Computed values

Q: What does PBEsol ΔSCF on r²SCAN+rVV10 geometries give for an O atom (bonded to H and C, and to Al of the surface) of intact adsorbed EtOH on bare, unpassivated amorphous Al2O3 (θ = 0.90 nm⁻²) (remark: not checked against measurements; one small patch, and a learned potential made the glass; at best metastable, as a reacted form is lower)?
A: The O 1s XPS binding-energy shift relative to O bonded to H and C in gaseous ethanol is 1.64 eV.

Q: What does DFT (PBEsol) give for the band of the antisymmetric C-H stretch of CH3 bonded to C (4 modes per cell) at the reacting site before the step O-AlMe(OiPr)* + H2O → O-Al(OH)(OiPr)* + CH4 (earlier: AlMe2(OiPr) monomer binds at O-H and loses Me as CH4) on amorphous InGaZnO4 surface model (OH coverage = 6.9 nm⁻²) (1.2 nm² surface cell) (remark: one small patch, and a learned potential made the glass)?
A: The mean internuclear distance r of the bonds taking part in the stretch is 1.104 angstrom.

Q: What does HSE06 on r²SCAN geometries give for an O atom (bonded to 1 In, 1 Ga and 2 Zn; 2.13 Å from the defect) at an O vacancy holding two H (charge +2; as one H on metal and a hydroxyl; the missing O was bonded to 4 Zn; nearest metals Zn at 1.9 Å, Zn at 1.9 Å, Zn at 2.0 Å, Zn at 2.0 Å and Ga at 3.6 Å) in non-crystalline In–Ga–Zn oxide with [In]:[Ga]:[Zn] = 5:1:6 (remark: such values missed their lab check; a learned potential made the glass)?
A: The ¹⁷O quadrupolar coupling constant C_Q is -2.86 MHz.

Task: estimate the r²SCAN+rVV10 result for a surface O atom (bonded to 2 Hf, and to Si of the adsorbate; 0.5 Å below the adsorbate-free surface's top heavy atom) beside intact adsorbed Si(OEt)4 on pristine (001) facet of m-HfO2 (θ = 0.95 nm⁻²) (remark: the surface is metastable, as it has a lower form; partly dissociated, with a bond stretched by over 18%; at best metastable, as a reacted form is lower).
Answer: shortest O–Hf bond length 2.24 angstrom, longest O–Hf bond length 2.25 angstrom and interatomic distance of the O-Si bond (substrate to adsorbate) 1.65 angstrom